Task: estimate the optPBE-vdW result for CoRhSb4 in Pc (remark: doubtful: it includes the strain energy of another functional's geometry).
Answer: RhSb2–CoSb2 mixing energy (P21/c endmembers as reference) 9.008 meV atom⁻¹